LiSr2AgP2 (P-6m2); DFT-PBEsol; Debye temperature derived from elastic moduli 352.4 K
Zr2TiAu (P4/mmm); HISS; Debye temperature derived from elastic moduli 323.5 K
YMg3Pt4Sb4 (P-43m); DFT-PBEsol; Debye temperature derived from elastic moduli 246.4 K
ZrRh2Li (P4/mmm); DFT-HSE06; Debye temperature derived from elastic moduli 368.9 K
TaIr5 (Cmmm); DFT-PBEsol; Debye temperature derived from elastic moduli 428.8 K
ScIr2AgB2 (Cmmm); DFT-PBEsol; Debye temperature derived from elastic moduli 390.8 K
Ni2CuAl (I4/mmm); MACE-MPA-0 (machine-learned potential); Debye temperature derived from elastic moduli 453.3 K
AgScS2 (P3m1); DFT-PBEsol; Debye temperature derived from elastic moduli 265.4 K
WSi3C4 (Amm2); HSE12s; Debye temperature derived from elastic moduli 704.0 K
Ga3Al4P6Sb (R3m); DFT-PBEsol; Debye temperature derived from elastic moduli 412.9 K
ordered Sr0.5Ca0.5HfO3 (Imm2); HSE03+SOC; Debye temperature derived from elastic moduli 501.4 K
AuSn2Bi3 (Cc); PET-MAD-S 1.6 (machine-learned potential); Debye temperature derived from elastic moduli 115.0 K
ordered Mg0.5Cd0.5GeP2 (I-4); DFT-r2SCAN; Debye temperature derived from elastic moduli 371.1 K
La2Pt2Zn (Immm); DFT-PBEsol; Debye temperature derived from elastic moduli 199.8 K
Ba4H4IBr3 (I4mm); DFT-PBEsol; Debye temperature derived from elastic moduli 204.6 K
TaPt (Amm2); DFT-PBEsol; Debye temperature derived from elastic moduli 276.7 K
CaY2F8 (C2/m); DFT-PBEsol; Debye temperature derived from elastic moduli 363.4 K
Ba2Ag2SeTeCl2 (P4mm); HISS+SOC; Debye temperature derived from elastic moduli 190.1 K
CuAgBr2 (P-4m2); DFT-PBEsol; Debye temperature derived from elastic moduli 128.1 K
Cs2Au2HfSe3S (P1); DFT-PBEsol; Debye temperature derived from elastic moduli 163.7 K
ordered AlP0.4As0.2Sb0.4 (R3m); DFT-PBEsol; Debye temperature derived from elastic moduli 364.9 K
In7P6As (R3m); DFT-PBEsol; Debye temperature derived from elastic moduli 284.7 K
ordered Sr2AuAs0.5P0.5 (P2/m); DFT-PBEsol; Debye temperature derived from elastic moduli 186.0 K
MgBeZn2O4 (I-42m); DFT-PBEsol; Debye temperature derived from elastic moduli 543.2 K
SrMg2SbBi (P3m1); DFT-PBEsol; Debye temperature derived from elastic moduli 235.1 K
ScZn2 (P6/mmm); DFT-PBEsol; Debye temperature derived from elastic moduli 404.0 K
Ga5NP4 (Imm2); GFN1-xTB (tight binding); Debye temperature derived from elastic moduli 384.6 K
KSbS2 (P-3m1); DFT (LDA); Debye temperature derived from elastic moduli 293.3 K
EuPtSn2Si (I4mm); DFT-PBEsol; Debye temperature derived from elastic moduli 222.2 K
ScNi4Ga (Cmmm); DFT-PBEsol; Debye temperature derived from elastic moduli 457.3 K
KAg3Se2 (P-3m1); DFT-PBEsol; Debye temperature derived from elastic moduli 141.5 K
Pb3GeSSe3 (Cm); DFT-PBEsol; Debye temperature derived from elastic moduli 200.2 K